Calculated properties

PBE0 gives Sb substituting for Si in 2H-SiC (space group P63mc) (under -0.75% of biaxial strain in the (0001) plane, 25% Sb) a theoretical widest gap near the Fermi level of 1.546 eV, a theoretical gap between filled and empty levels of 1.546 eV, a net spin moment of the cell of 0.995 μB and a largest spin moment on one atom of 0.354 μB. In the lab, undoped SiC (2H, P63mc) shows a band gap of 3.3 eV (indirect).

r2SCAN meta-GGA predicts that the (001) surface of orthorhombic BaBr2 (space group Pnma) (14.8 Å film) has a surface energy of 0.2 J/m².

DFT (PBE) predicts that AgPd3Zn4 (space group R-3m) (remark: doubtful: it includes the strain energy of another functional's geometry) has an energy of mixing from AgZn and PdZn in the R-3m structure of -8.934 meV/atom.

DFT (PBE) gives Fe incorporated on the Pd sublattice in NiPdZn2 (space group Pmmm) (substituted fraction x = 1/8) a lattice constant a of 2.823 Å, a lattice constant b of 3.309 Å, a lattice constant c of 5.650 Å, a mean distance from the doped site to its 12 nearest neighbours of 2.675 Å and a change in volume per atom of -0.629 %.

PBE+D3(BJ) predicts that Nb incorporated on the Mo sublattice in MoS3SeTa (space group P3m1) (substituted fraction x = 1/4) has a lattice constant a of 3.281 Å, a lattice constant c of 12.12 Å, a mean distance from the doped site to its 6 nearest neighbours of 2.458 Å and a change in volume per atom of 0.899 %.

TPSS gives the (100) surface plane of CdHgTe2 (space group Pmn21) (4.6 Å thick layer) an ionization potential of 5.4 eV.

DFT (PBEsol) gives Ge incorporated on the Ga sublattice (site 3 of 4) in Ga2InN3 (space group P3m1) (substituted fraction x = 1/12) a lattice constant a of 3.293 Å, a lattice constant c of 16.30 Å, a mean distance from the doped site to its 4 nearest neighbours of 1.921 Å and a change in volume per atom of 0.491 %.

DFT (PBE) predicts that CIn2N7Sc4Y2 (space group Cm) (near configuration) has a shortest distance between the two C atoms of 3.124 Å.